{"formula": "amorphous InGaZnO4 (cooled at 3 K/ps)", "case": "O atom (neighbours In at 2.06 Å (which has 5 O), In at 2.12 Å (5 O), In at 2.20 Å (6 O); 2.49 Å from the defect) at interstitial H (charge -1; as H on metal; nearest metals Zn at 1.7 Å, In at 1.8 Å, In at 2.8 Å, Ga at 3.3 Å and Zn at 3.5 Å)", "xc": "r2SCAN ΔSCF", "remark": "not checked against measurements; a learned potential made the glass; usually not the lowest form at this charge; without the cell's charged background, about 0.2 eV higher per unit of positive charge", "XPS chemical shift ΔE_b of the O 1s level relative to its mean in the defect-free film [eV]": -0.20}